Computed values

Within SevenNet-0 (machine-learned potential), ZrMo₂B₄ [Immm] is found to have a shear modulus (Hill average) of 78.42 GPa, a Young's modulus (Hill average) of 213.9 GPa, a Poisson's ratio (Hill average) of 0.364, a longitudinal speed of sound in a polycrystal of 6.970 km/s, a transverse speed of sound in a polycrystal of 3.227 km/s and an elastic Debye temperature of 497.7 K.